[HSE06] intermetallic Mg₃Ag₁₂Al in P4/mmm, tetragonal, neutral magnesium-on-silver antisite (MgAg) (site 4 of 5), 32-atom supercell, referenced to the pure elements (remark: doubtful: it includes the strain energy of another functional's geometry): defect formation energy = -0.02 eV
[r2SCAN] intermetallic CaPd₂Ag₄ in I4/mmm, tetragonal, neutral silver-on-palladium antisite (AgPd), 28-atom supercell, referenced to the pure elements: defect formation energy = 0.30 eV
[r2SCAN] MgYZn4 in P6/mmm: density of states within about 0.4 eV of the Fermi level = 0.450 states/eV per atom
[rev-vdW-DF2] intermetallic Y₄Ru₃Rh in P4/mmm, tetragonal, neutral missing rhodium atom (VRh), calculated in a cell of 32 atoms: density of states within about 0.4 eV of the Fermi level = 0.743 states/eV per atom
[GAM] CdAg₂GeSe₃Te(010) in Cm, monoclinic, film 16.8 angstroms in thickness: electron affinity = 4.69 eV
[HSE06] La₄Cu₂O (lanthanum copper oxide) in I4/mmm, tetragonal, neutral missing oxygen atom (VO), calculated in a cell of 35 atoms: density of states within about 0.4 eV of the Fermi level = 0.719 states/eV per atom
[HSE06] CaAs (calcium arsenide) in P-62m, hexagonal, (10-10)-oriented surface, film 4.5 angstroms in thickness (remark: doubtful: this k-mesh is coarse for a metal): electron affinity = 2.41 eV
[HSE06] intermetallic NiAu₄Cu₅(110) in P4/mmm, tetragonal, film 4.1 angstroms in thickness: density of states within about 0.2 eV of the Fermi level = 0.304 states/eV per atom
[HISS+SOC] ScZrTaO₆ (scandium zirconium tantalum oxide) in P4₂nm, tetragonal, (100)-oriented surface, film 9.6 angstroms in thickness: ionization energy = 9.52 eV
[PET-OMat-S (machine-learned potential)] Co3Ga4 in R-3m: bulk modulus = 141 GPa
[HSE06] Ti5Pd in Cmmm: density of states within about 0.2 eV of the Fermi level = 0.874 states/eV per atom
[rev-vdW-DF2] TiVW₄N₆ (titanium vanadium tungsten nitride) in Pm, monoclinic, neutral missing tungsten atom (Va_W) (site 2 of 4), calculated in a cell of 24 atoms: density of states within about 0.4 eV of the Fermi level = 0.210 states/eV per atom
[vdW-DF-cx] intermetallic La₂Y₃PdPt in P-1, triclinic: density of states within about 0.4 eV of the Fermi level = 1.128 states/eV per atom
[r2SCAN] ordered Nb₂CSi₀.₅Ge₀.₅(11-20) in P-6m2, hexagonal, film 8.0 angstroms in thickness: density of states within about 0.2 eV of the Fermi level = 0.454 states/eV per atom
[LDA] TaSiTe in P4/nmm, tetragonal, iodine on the tellurium site (ITe), site fraction 1/8 (remark: doubtful: it includes the strain energy of another functional's geometry): substitution energy = 0.17 eV
[HSE06] SrRuSb₂ (strontium ruthenium antimonide) in P4/nmm, tetragonal, (100)-oriented surface, film 4.4 angstroms in thickness: calculated smallest direct gap = 1.006 eV